First-principles data

monoclinic ordered In0.5Ga0.5AlO3 in Cm | SevenNet-0 (machine-learned potential) | ΔEf: -2.35 eV atom⁻¹
Tl3ClBr2 in P-6m2, Zn substituting for Tl (next to 6 Br), under -2.4% of biaxial strain in the (0001) plane (on the ordered crystal's own axes), 1 in 12 | DFT (PBE) | lattice constant a: 4.477 Å | c: 12.69 Å | average distance from the dopant site to its 6 nearest neighbors: 2.979 Å | volume change per atom: 1.281 %
trigonal RhPt2 in P-3m1, neutral Rh-site vacancy (V_Rh), under +1.5% of biaxial strain in the (0001) plane ({111} on the underlying cubic axes), 27-atom cell | DFT (PBE) | average outward displacement of the defect's nearest neighbors: -0.049 Å | largest displacement of a host atom: 0.058 Å
KO3Cl, (010)-oriented film, about 8 Å thick, with S for the outermost O | HSE06@PBE | calculated bandgap energy: 4.72 eV
tetragonal MoOS in P4/nmm, 2D slab, 2 layers | DFT-LDA | vacuum work function: 5.43 eV
hexagonal NbMoN2 in P6_3/mmc, Nb-site Pb (Pb_Nb), 1 in 8 | DFT (PBE) | density of states N(E) averaged over approximately EF ± 0.4 eV: 0.314 states/eV per atom
monoclinic Ta4Nb2AsPC4 in Cm | WC | volume: 14.0 Å³/atom
BiBr3, 2D slab | DFT (PBEsol) | lattice constant a: 7.213 Å | ⟨dNN⟩: 2.868 Å | separation of the outermost nuclei along the surface normal: 3.332 Å | mean separation ⟨d⟩ between bismuth and its 6 closest neighbors: 2.868 Å
In3GaSb4 in R3m | DFT (PBEsol) | density of states N(E) averaged over approximately EF ± 0.4 eV: 0.075 states/eV per atom
trigonal ordered Sn0.5Si1.5Ge3Pb in P31m, neutral Pb-site vacancy (V_Pb), 36-atom cell, from the pure elements | DFT (PBEsol) | formation enthalpy: 0.47 eV
InGa3S6 in R3, neutral In interstitial, 30-atom cell | DFT (PBEsol) (remark: doubtful) | total spin moment ms of the cell: 0.001 Bohr magnetons | maximum local spin moment: 0.000 Bohr magnetons
hexagonal TaMoCN(11-20) in P-6m2, 5.8 Å film | r2SCAN meta-GGA | surface formation energy: 2.61 J/m2
1T-TiSe2 in P-3m1, 2D slab, 1 layer | SevenNet-0 (machine-learned potential) (remark: doubtful: it includes the strain energy of another functional's geometry) | ΔEf: -1.14 eV atom⁻¹
tetragonal TiNbN2(001) in I4_1/amd, 4.3 Å film | DFT (PBEsol) | density of states N(E) averaged over approximately EF ± 0.2 eV: 0.780 states/eV per atom
rhombohedral InCu3O2(0001) in R-3m, 9.7 Å film | DFT (PBEsol) | surface formation energy: 0.17 J/m2
scotlandite (PbSO3) | SevenNet-l3i5 (machine-learned potential) | ΔEf: -1.30 eV atom⁻¹ [lab value: PbSO3 (phase not stated): formation enthalpy -669.9 kJ/mol (298 K)]
CaZnCu4 in Cmmm | DFT (PBEsol) | density of states N(E) averaged over approximately EF ± 0.4 eV: 0.412 states/eV per atom
Hf2TiCN2 in P3m1, (11-20) surface, 7.9 Å film | r2SCAN meta-GGA | ⟨dNN⟩: 2.112 Å | film thickness measured between the outermost atomic centers: 6.287 Å | min. internuclear distance: 2.027 Å
trigonal MnPdTe2(11-20) in P-3m1, 4.1 Å film | PW91 (remark: doubtful: it includes the strain energy of another functional's geometry) | surface formation energy: 0.28 J/m2
ScSbSeTe2 in R3m | PET-OMAD-S+D3(BJ) (machine-learned potential) | ΔEf: -0.68 eV atom⁻¹
tetragonal ordered Hf0.5Zr0.5N in P4/mmm, Hf-site Na (Na_Hf), 1 in 8 | DFT (PBE) | lattice constant a: 3.230 Å | c: 4.570 Å | average distance from the dopant site to its 6 nearest neighbors: 2.351 Å | volume change per atom: 0.218 %
tetragonal LaZnSbO in P4/nmm, O-site F (F_O), 1 in 8 | PBE+D3(BJ) | calculated energy gap between occupied and unoccupied states: 0.000 eV
Al2O3 in R3m, Ge substituting for Al (5-fold site), 1 in 14 | DFT (PBE) (remark: doubtful) | total spin moment ms of the cell: 0.925 Bohr magnetons | maximum local spin moment: 0.264 Bohr magnetons
SiGe5C6 in P31m, N substituting for C (site 2 of 3), 1 in 18 | PET-OMAD-S (machine-learned potential) | energy of substitution: -1.09 eV